optB88-vdW//r2SCAN+rVV10 predicts that the reaction [C4H10O2Si]H* + MoCl5 → [C4H10O2Si]MoCl4* + HCl at a full inhibitor layer of butyltrihydroxysilane (bound by Si(nBu)(OH)3 + H* → SiC4H11O2* + H2O; 2.8 per nm²), less one molecule per cell, on amorphous SiO2 with 4.1 OH per 100 Å² of surface (1.45 nm² supercell) (remark: not checked against measurements; one patch of a glass that a learned potential made; the separated products may be too high; the slab has a lower form) has a reaction energy including product desorption, relative to the separated reactants of -0.46 eV.

r2SCAN+rVV10//rev-vdW-DF2 gives the step NH2* + O* → NH* + OH* on the Ru/Si-terminated (110) facet of RuSi in the CsCl structure (remark: not checked against measurements) a reaction energy at infinite separation of the adsorbed species of 0.10 eV.

r2SCAN+rVV10 predicts that the reaction Ti-O + H2O → Ti-OH + H-O of one molecule with one Ti-O bond in vitreous SrTiO3 (at one 1.8 Å bond between the attacked Ti (bonded to 5 O) and the leaving O (bonded to 1 Ti and 3 Sr, at 100°, 100° and 106° to the bond), selected for its low transition state) (remark: this method missed its lab check on reaction energies; a learned potential made the glass; other bonds change too; the search is unsure in glasses with a metal; the attacked bond doesn't fully break) has an energy of reaction from the separated gas molecule and glass, negative when energetically favored of -0.81 eV.

ωB97M-V//r2SCAN+rVV10 gives the reaction O-H* + HfCp(NMe2)3 → O-Hf(C5H5)(NMe2)2* + HNMe2 (HfCp(NMe2)3 = (cyclopentadienyl)tris(dimethylamido)hafnium) on amorphous Si2N2O surface terminated with 1.7 NH2, 3.4 OH and 3.4 NH groups per nm² (1.18 nm² supercell) (remark: not checked against measurements; its edge-sharing tetrahedra may be unusually reactive; one patch of a glass that a learned potential made; the slab has a lower form) a ΔE_r for forming the adsorbed products from the non-interacting reactants of -2.10 eV, a reaction energy including product desorption, relative to the separated reactants of -1.64 eV and an energy of desorption of the volatile product of 0.46 eV.

optB88-vdW//rev-vdW-DF2 predicts that the reaction Ru(cyclo[C(CH2)CHCHCHCH])(MeCp)* → Ru(MeCp)* + cyclo[C(CH2)CHCHCHCH]* on Ru(0001) (remark: this method puts whole depositions too far uphill) has a reaction energy at infinite separation of the adsorbed species of -0.96 eV.

r2SCAN on r2SCAN+rVV10 geometries predicts that the reaction Si-OH + H2O → Si-OH + H2O of one molecule with one Si-OH bond in amorphous SiO2 with one OH group to six Si (modelled as Si36O75H6) (at one 1.62 Å bond picked for a low transition state, with the attacked Si bonded to 4 O, and the leaving O to 1 H and 1 Si at an angle of 114° to the bond) (remark: the same calculation in r2SCAN+rVV10 missed its lab check on reaction energies; the glass is a bond-switching model; an exchange, so it measures only a rearrangement of the glass) has a reaction energy ΔE (from the isolated molecule and bare glass, byproduct released as gas, negative if favorable) of -0.06 eV.

r2SCAN+rVV10//rev-vdW-DF2 predicts that the dissociation of adsorbed CNH into adsorbed CN and adsorbed H on the Si-terminated (021) surface of C49-TiSi2 (indexed with a < c < b) (remark: not checked against measurements) has a reaction energy at infinite separation of the adsorbed species of -0.12 eV.

r2SCAN+rVV10 gives the reaction Br* + H* → HBr(g) (recombinative desorption) at an adatom and the nearest rest atom (Si-Br and Ge-H) on otherwise clean Si(111)-2×2 with adatoms (1.54 nm² cell) (remark: not checked against measurements) a ΔE_rxn (separated products) of 2.27 eV, a reaction energy to the adsorbed products, before desorption of 1.87 eV and an energy required to desorb the gaseous product of 0.40 eV.